compound, system, functional, remark, result
Ru(0001) (clean surface), "reaction C6H13S* + H2 → HexSH + H* at a full inhibitor layer of hexanethiol (bound by HexSH → C6H13S* + ½ H2; 5.7 per nm²), simulation cell cross-section 1.57 nm²", RPBE//r2SCAN+rVV10, r2SCAN+rVV10 missed its lab check on layers' densities and losses, "reaction energy with the products still adsorbed, referenced to the separated reactants 1.16 eV; net reaction energy with reactants and products at infinite separation -0.40 eV; ΔE_rxn (separated reactants → separated products, surface annealed) -0.15 eV; reaction energy for desorption of the gaseous product -1.56 eV"
Mo(N(CH3)2)4* → Mo(CH3NCH2)(N(CH3)2)3* + H* on Si-precovered Mo(110) (14.3 Si/nm²), cell cross-section 1.75 nm^2, RPBE//rev-vdW-DF2, "this method puts whole depositions too far uphill; includes a transfer of charge that depends on the cell, and is probably overstated; an adsorbed state may be short-lived; the surface itself rearranges", "reaction energy relative to isolated adsorbed species, without coadsorbate interactions 0.18 eV"